Computed values

Formula, Case, Theory, Remark, IR intensity per cell summed over both in-plane directions [km/mol]
alpha-cristobalite SiO2 (101) surface carrying 4.9 × 10¹⁴ single silanols/cm², "band of the torsion of OH bonded to Si (mixed with the symmetric N-C stretch of CH3 bonded to N; the 2nd highest in wavenumber of 3 such; one mode per cell) at the reacting site after the step O-H* + SiMe2(NMe2)2 → O-SiMe(NMe2)2* + CH4, 1.6 nm² surface cell", DFT (PBEsol), "not checked against measurements; the product may have lower forms; rough, from few k-points", 130